DFT results

Compound  Case  Method  Remark  Co 2p3/2 BE (vs. EF, one-point calibration to experiment) [eV]
pristine cobalt (0001) substrate  surface Co atom (bonded to 9 Co, and to C and Co of the adsorbate; level with the adsorbate-free surface's top heavy atom; one of 3 alike) beside the adsorbed product of the step CCTBA → CO* + C11H10Co2O5* (CCTBA dissociates at its Co-C bond), coverage 1.19 per nm²  r2SCAN ΔSCF on r2SCAN+rVV10 geometries  its lab check passed, but had no case like this; its calibration, in a metal, may not carry over; the product may have lower forms; about the mean of a spin-split line  778.42